[PBEsol] AgSb3Ta2 (space group P-4m2, tetragonal), neutral Ag-site vacancy, calculated in a cell of 24 atoms: D(E) averaged from about 0.4 eV below to about 0.4 eV above EF = 0.555 states/eV per atom
[PBE+D3(BJ)] Mo4SSe7 (space group P3m1), As substituting for Se (site 3 of 7), 1 in 21: substitutional energy = 1.39 eV
[MACE-MPA-0 (machine-learned potential)] BiO4PSe4Ta2 (space group Cm, monoclinic): mean atomic volume = 22.0 Å³/atom
[PW91] FeSi-type RhSn, (001)-oriented surface, thickness t = 10.2 Å (remark: doubtful: it includes the strain energy of another functional's geometry): specific surface energy = 0.87 J/m^2
[SevenNet-0 (machine-learned potential)] Zn2CdSb2P4 (space group P-42m) (remark: doubtful: the cell and its end members may not have kept one structure): excess enthalpy over a mechanical mixture of P-43m Zn3Sb2P4 and P-43m Cd3Sb2P4 = -9.227 meV atom⁻¹
[r2SCAN] Pt5S2Se8 (space group P-3m1), neutral Se-on-S antisite, 45-atom cell, from the pure elements (remark: doubtful: it includes the strain energy of another functional's geometry): ΔEf = 0.03 eV
[PBE] GeMgO6Ti2 (space group R3, rhombohedral): hole effective mass (harmonic mean over directions) = 6.379 m₀, modulus of rigidity (Hill average) = 38.66 GPa, aggregate Young's modulus Y (VRH) = 106.4 GPa, second-order elastic constant C13 = 91.30 GPa, second-order elastic constant C33 = 191.2 GPa, second-order elastic constant C44 = 35.96 GPa
[r2SCAN] Y2Al4InGaN8 (space group C2/m): calculated bandgap energy = 1.34 eV
[PET-OMat-S (machine-learned potential)] Fe3Sn (space group Fm-3m, cubic), neutral Fe-site vacancy (next to 4 Fe and 4 Sn), Sn-rich case, periodic cell with 32 atoms: ΔEf = 0.15 eV
[HSE03] As2In3Sb (space group P3m1, trigonal), (11-20)-oriented surface, thickness t = 4.4 Å: calculated bandgap energy = 1.79 eV
[PBE+D3(BJ)] Br2LuO2Sc (space group P4mm, tetragonal): mean atomic volume = 18.6 Å³/atom
[PBEsol] BrCl3Cs4 (space group Im-3m, cubic): mean atomic volume = 34.9 Å³/atom
[PBE] Zr3TiN2 (space group Amm2), (010) surface, 3.8 Å film: nearest-neighbor distance averaged over all atoms = 2.151 Å, z_max − z_min of the slab's atomic positions = 2.859 Å, shortest interatomic distance d_min = 2.098 Å
[PBEsol] Zr3SnO8 (space group R-3): mass density = 6.268 g/cm³, nearest-neighbor distance averaged over all atoms = 2.084 Å, unit-cell parameter a = 7.242 Å, cell length c = 9.107 Å, average distance from Sn to its 6 nearest neighbors = 2.079 Å, average distance from Zr to its 6 nearest neighbors = 2.121 Å
[r2SCAN] α-cristobalite-like CO2, (100)-oriented surface, thickness t = 8.0 Å: electron affinity = 3.10 eV
[PBEsol] CrF3 (space group R-3c, rhombohedral), (10-10)-oriented surface, thickness t = 5.7 Å: maximum site-projected spin moment = 2.210 μB